Calculated properties

| Compound | Space group | Functional | Result |
|---|---|---|---|
| trigonal Mo₂WTe₂Se₄ | P3m1 | r²SCAN+rVV10 | mean Bader effective charge QB of W 1.19 e; mean Bader effective charge QB of Mo 0.85 e; mean Bader effective charge QB of Te -0.30 e; mean Bader effective charge QB of Se -0.57 e |
| Ba2Mg3In4Ga | P-4m2 | r²SCAN | mean Bader effective charge QB of Ba 1.19 e; mean Bader effective charge QB of Mg 1.28 e; mean Bader effective charge QB of In -1.42 e; mean Bader effective charge QB of Ga -0.53 e |
| hexagonal BiInTi₄N₂ | P-6m2 | r²SCAN | mean Bader effective charge QB of Ti 1.41 e; mean Bader effective charge QB of In -0.85 e; mean Bader effective charge QB of Bi -0.83 e; mean Bader effective charge QB of N -1.98 e |
| orthorhombic NbTa₅ | Cmmm | r²SCAN | mean Bader effective charge QB of Ta -0.04 e; mean Bader effective charge QB of Nb 0.18 e |
| tetragonal AlMo₂Si₃ | P4mm | r²SCAN | mean Bader effective charge QB of Mo -0.31 e; mean Bader effective charge QB of Al 1.70 e; mean Bader effective charge QB of Si -0.36 e |
| orthorhombic GaSr₂TeSe₅ | Cmc2₁ | r²SCAN+rVV10 | mean Bader effective charge QB of Sr 1.53 e; mean Bader effective charge QB of Ga 1.00 e; mean Bader effective charge QB of Te 0.66 e; mean Bader effective charge QB of Se -0.94 e |
| tetragonal Pb₂Pt | I4/mcm | r²SCAN | mean Bader effective charge QB of Pt -0.75 e; mean Bader effective charge QB of Pb 0.38 e |
| orthorhombic Ga₃K₃As₄ | Pnna | r²SCAN+rVV10 | mean Bader effective charge QB of K 0.77 e; mean Bader effective charge QB of Ga 0.65 e; mean Bader effective charge QB of As -1.06 e |
| Cu3MgFe2O8 | R-3m | r²SCAN+U | mean Bader effective charge QB of Cu 1.35 e; mean Bader effective charge QB of Mg 1.75 e; mean Bader effective charge QB of Fe 1.84 e; mean Bader effective charge QB of O -1.19 e |
| monoclinic C₁₃H₁₅N₃O₃ | Cc | r²SCAN+rVV10 | mean Bader effective charge QB of C 0.37 e; mean Bader effective charge QB of H 0.19 e; mean Bader effective charge QB of O -1.25 e; mean Bader effective charge QB of N -1.33 e |
| trigonal Mo₂FeRbO₈ | P-3 | r²SCAN+U | mean Bader effective charge QB of Rb 0.90 e; mean Bader effective charge QB of Fe 2.06 e; mean Bader effective charge QB of Mo 2.77 e; mean Bader effective charge QB of O -1.06 e |
| orthorhombic Au₂KCs₃O | Immm | r²SCAN | mean Bader effective charge QB of Cs 0.76 e; mean Bader effective charge QB of K 0.80 e; mean Bader effective charge QB of Au -0.81 e; mean Bader effective charge QB of O -1.46 e |
| triclinic C₁₈H₂₀N₂Se₂ | P-1 | r²SCAN+rVV10 | mean Bader effective charge QB of C 0.05 e; mean Bader effective charge QB of H 0.04 e; mean Bader effective charge QB of N -1.26 e; mean Bader effective charge QB of Se 0.34 e |
| monoclinic AlCoLa₃ | C2/m | r²SCAN | mean Bader effective charge QB of La 0.86 e; mean Bader effective charge QB of Co -1.30 e; mean Bader effective charge QB of Al -1.29 e |
| orthorhombic AlMo₃B₄ | Pmmm | r²SCAN | mean Bader effective charge QB of Mo 0.44 e; mean Bader effective charge QB of Al 1.77 e; mean Bader effective charge QB of B -0.77 e |
| cubic V₃Ti₃N | Fd-3m | r²SCAN | mean Bader effective charge QB of Ti 1.12 e; mean Bader effective charge QB of V -0.49 e; mean Bader effective charge QB of N -1.89 e |
| tetragonal Ru₅MnSc₄ | P4/mmm | r²SCAN | mean Bader effective charge QB of Sc 1.48 e; mean Bader effective charge QB of Mn 0.65 e; mean Bader effective charge QB of Ru -1.31 e |
| tetragonal PdRu₅V₄ | P4/mmm | r²SCAN | mean Bader effective charge QB of V 1.15 e; mean Bader effective charge QB of Ru -0.86 e; mean Bader effective charge QB of Pd -0.33 e |
| Pd2AuZn9 | P4/mmm | r²SCAN | mean Bader effective charge QB of Pd -0.64 e; mean Bader effective charge QB of Au -0.89 e; mean Bader effective charge QB of Zn 0.24 e |
| orthorhombic InAu₂Mg | Pmmn | r²SCAN | mean Bader effective charge QB of Mg 1.64 e; mean Bader effective charge QB of Au -1.08 e; mean Bader effective charge QB of In 0.53 e |
| monoclinic Ce₂Si₂O₇ | - | r²SCAN+U | mean Bader effective charge QB of Ce 2.24 e; mean Bader effective charge QB of Si 3.31 e; mean Bader effective charge QB of O -1.59 e |
| orthorhombic AlZn₅Ti₆ | Cmmm | r²SCAN | mean Bader effective charge QB of Ti 1.02 e; mean Bader effective charge QB of Zn -1.03 e; mean Bader effective charge QB of Al -0.93 e |
| K2UTe3 | C2/m | r²SCAN+rVV10 | mean Bader effective charge QB of K 0.79 e; mean Bader effective charge QB of U 1.79 e; mean Bader effective charge QB of Te -1.12 e |
| orthorhombic Zn₂Co₂Mo | Cmmm | r²SCAN | mean Bader effective charge QB of Mo 0.43 e; mean Bader effective charge QB of Co -0.27 e; mean Bader effective charge QB of Zn 0.06 e |
| Sr2HfPt4Ga3 | P-4m2 | r²SCAN | mean Bader effective charge QB of Sr 1.41 e; mean Bader effective charge QB of Hf 1.64 e; mean Bader effective charge QB of Pt -1.37 e; mean Bader effective charge QB of Ga 0.34 e |
| Rb2PaU2Se6 | C2/m | r²SCAN+rVV10 | mean Bader effective charge QB of Rb 0.81 e; mean Bader effective charge QB of Pa 2.05 e; mean Bader effective charge QB of U 1.86 e; mean Bader effective charge QB of Se -1.23 e |
| CsLiRuF6 | P312 | r²SCAN | mean Bader effective charge QB of Cs 0.96 e; mean Bader effective charge QB of Li 0.92 e; mean Bader effective charge QB of Ru 2.20 e; mean Bader effective charge QB of F -0.68 e |
| YRhAs | P21/m | r²SCAN | mean Bader effective charge QB of Y 1.68 e; mean Bader effective charge QB of Rh -0.69 e; mean Bader effective charge QB of As -0.99 e |
| triclinic SrMoO₆Se | P-1 | r²SCAN | mean Bader effective charge QB of Sr 1.69 e; mean Bader effective charge QB of Mo 2.83 e; mean Bader effective charge QB of Se 2.10 e; mean Bader effective charge QB of O -1.10 e |
| monoclinic PdFeKO₄ | P2/m | r²SCAN+U | mean Bader effective charge QB of K 0.87 e; mean Bader effective charge QB of Fe 1.91 e; mean Bader effective charge QB of Pd 1.44 e; mean Bader effective charge QB of O -1.05 e |
| Sr2CrO4 | Pna21 | r²SCAN+U | mean Bader effective charge QB of Sr 1.62 e; mean Bader effective charge QB of Cr 1.91 e; mean Bader effective charge QB of O -1.29 e |
| Cs4Ag3SrF12 | Im-3m | r²SCAN | mean Bader effective charge QB of Cs 0.92 e; mean Bader effective charge QB of Ag 1.23 e; mean Bader effective charge QB of Sr 1.69 e; mean Bader effective charge QB of F -0.75 e |